First-principles data

## orthorhombic In4GeS3 (Pmmn, No. 59)
r2SCAN+rVV10 results
remark: has imaginary modes
maximum imaginary frequency in the phonon spectrum (given as negative): -16 cm^-1
max. phonon frequency: 280 cm^-1

## cubic Ti7WN8 (Fm-3m, No. 225)
r2SCAN results
remark: has imaginary modes
maximum imaginary frequency in the phonon spectrum (given as negative): -169 cm^-1
max. phonon frequency: 619 cm^-1

## rhombohedral NaZn4As3 (R-3m, No. 166)
r2SCAN results
remark: has imaginary modes
maximum imaginary frequency in the phonon spectrum (given as negative): -28 cm^-1
max. phonon frequency: 255 cm^-1
highest long-wavelength LO phonon frequency ω_LO: 255 cm^-1

## trigonal K2LiIrCl6 (P-3m1, No. 164)
r2SCAN+rVV10 results
remark: has imaginary modes
maximum imaginary frequency in the phonon spectrum (given as negative): -12 cm^-1
max. phonon frequency: 385 cm^-1
highest long-wavelength LO phonon frequency ω_LO: 385 cm^-1

## trigonal Rb3AcNb2O8 (P-3m1, No. 164)
r2SCAN results
remark: has imaginary modes
maximum imaginary frequency in the phonon spectrum (given as negative): -48 cm^-1
max. phonon frequency: 911 cm^-1
highest long-wavelength LO phonon frequency ω_LO: 910 cm^-1

## SrHf(PO4)2 (C2/m)
r2SCAN results
remark: has imaginary modes
maximum imaginary frequency in the phonon spectrum (given as negative): -56 cm^-1
max. phonon frequency: 1211 cm^-1
highest long-wavelength LO phonon frequency ω_LO: 1211 cm^-1

## cubic Co5GaS8 (F-43m, No. 216)
r2SCAN results
remark: has imaginary modes
maximum imaginary frequency in the phonon spectrum (given as negative): -35 cm^-1

## 4H(b)-tantalum(IV) selenide
r2SCAN+rVV10 results
remark: has imaginary modes
maximum imaginary frequency in the phonon spectrum (given as negative): -71 cm^-1
max. phonon frequency: 273 cm^-1

## K3LaTe2O9 (P63/mmc)
r2SCAN results
remark: has imaginary modes
maximum imaginary frequency in the phonon spectrum (given as negative): -35 cm^-1
max. phonon frequency: 828 cm^-1

## bcc Sn (Im-3m)
r2SCAN results
remark: has imaginary modes
maximum imaginary frequency in the phonon spectrum (given as negative): -28 cm^-1
max. phonon frequency: 86 cm^-1

## tetragonal Tl3FeCl5 (I422, No. 97)
r2SCAN+U+rVV10 results
remark: has imaginary modes
maximum imaginary frequency in the phonon spectrum (given as negative): -30 cm^-1
max. phonon frequency: 320 cm^-1
highest long-wavelength LO phonon frequency ω_LO: 316 cm^-1

## Ba2Tb2Cu2Ti2O11 (P4/mmm)
r2SCAN results
remark: has imaginary modes
maximum imaginary frequency in the phonon spectrum (given as negative): -204 cm^-1
max. phonon frequency: 865 cm^-1
highest long-wavelength LO phonon frequency ω_LO: 785 cm^-1